{"formula": "gaseous Ru(acac)2(cod)", "case": "name: bis(acetylacetonato)(1,5-cyclooctadiene)ruthenium", "xc": "ωB97X-D3(BJ)", "largest O-Ru-cod angle [degrees]": 136}